Simulation summary

rutile titania, diffusion of O-site C via O vacancies, neutral by DFT-r2SCAN (remark: The test that the top is a first-order saddle didn't settle; this method missed its lab check) -> three-dimensional diffusion barrier 1.47 eV
Sr5Ta4O15 [#165], Sr interstitial migration, ion charge: 2, path: the easiest by HSE06 on a learned potential's paths -> migration energy 0.34 eV
SnGeTe2 [#160], migration of the Sn vacancy, ion charge: 2, path: the easiest by r2SCAN+rVV10 on a learned potential's paths -> migration energy 0.59 eV
Al2O3, O migration by the vacancy mechanism, corundum, charge +2 by DFT-HSE06 (remark: not checked against measurements) -> migration energy for a single jump over the second-shortest distance (2.62 Å) 1.81 eV
chromium aluminum carbide MAX phase [#194], migration of the Al vacancy, path: the easiest by r2SCAN on a learned potential's paths -> migration energy 0.84 eV
zinc-blende gallium antimonide [#216], P interstitial migration, +1 charge state by DFT-r2SCAN -> three-dimensional migration energy 0.63 eV
wurtzite zinc(II) oxide, diffusion of Zn-site Al via Zn vacancies, -1 charge state by RPA+ on r2SCAN's orbitals (remark: this method missed its lab check) -> ΔEm for migration in the (0 0 1) plane 1.82 eV
zinc-blende boron nitride, C interstitial migration, +2 charge state by RPA+ on r2SCAN's orbitals (remark: this method missed its lab check) -> three-dimensional diffusion barrier 1.46 eV
monoclinic hafnia, Ta interstitial migration, +5 charge state by DFT-HSE06 (remark: r2SCAN's value in the smaller cell, where this and the later corrections are taken, differs from the larger cell's by 0.25 eV; this method missed its lab check) -> Em along [1 0 1] 2.36 eV
bulk 2H-tungsten disulphide, Fe interstitial migration, neutral, unpaired electrons: 2 by DFT-r2SCAN (remark: this method missed its lab check) -> ΔEm for migration in the (0 0 1) plane 0.71 eV
3C-silicon carbide, diffusion of Si-site P via Si vacancies, +1 charge state by DFT-HSE06 (remark: In r2SCAN the search met a form with two or more host atoms on other elements' sites, 3.4 eV under the path's top; The program warned of excitonic_instability at the lowest form or on the highest hop, so an electronic state may not be the lowest; At the highest saddle the closed shell isn't the lowest electronic state; If the spin changes on the way, to 2 unpaired electrons, the barrier in r2SCAN could be as low as 5.68 eV; If the spin changes on the way, to 2 unpaired electrons, the barrier in HSE06 could be as low as 6.40 eV; this method missed its lab check) -> three-dimensional diffusion barrier 7.07 eV
ordered zinc-blende SiGe, C interstitial migration, neutral by RPA+ on r2SCAN's orbitals -> three-dimensional diffusion barrier 0.77 eV